Computed values

r2SCAN+rVV10 run on Cd4TeSeS2 in I-42m finished: compression modulus = 55 GPa
r2SCAN+rVV10 run on MgSn2Sb2 in Cmc21 finished: compression modulus = 36 GPa
r²SCAN run on YScPa2O8 in P4/mmm finished: compression modulus = 215 GPa
r²SCAN run on orthorhombic LaYO3 in Pnma finished: compression modulus = 144 GPa
r²SCAN run on NaMnCuAsTe in P3m1 finished: compression modulus = 40 GPa
r²SCAN run on Mg3W7N12 in R-3 finished: compression modulus = 281 GPa
r²SCAN run on YMnScGaO6 in P31m finished: compression modulus = 183 GPa
r²SCAN run on BeAlBO4 in Pnma finished: compression modulus = 245 GPa
r2SCAN+U run on La2CuAlO6 in R-3 finished: compression modulus = 182 GPa
r2SCAN+U run on MnFeO3 in P-1 finished: compression modulus = 189 GPa
r²SCAN run on HfTi2Mn2H2 in I4/mmm finished: compression modulus = 79 GPa
r²SCAN run on Nb6CrGa3N2 in R32 finished: compression modulus = 205 GPa
r2SCAN+U run on LiCu4AlO8 in F-43m finished: compression modulus = 166 GPa
r2SCAN+rVV10 run on NbV7Te8 in P-3m1 finished: compression modulus = 71 GPa
r²SCAN run on Hf2Ta4W7 in R-3m finished: compression modulus = 239 GPa
r²SCAN run on BaCaB4C4 in P4/nbm finished: compression modulus = 134 GPa